DFT results

* Sn$_2$Mo$_2$Se$_7$S (Pm): revPBE (remark: doubtful: it includes the strain energy of another functional's geometry) mixing energy relative to SnMoSe$_4$ and SnMoS$_4$ in the P21/m structure 17.86 meV per atom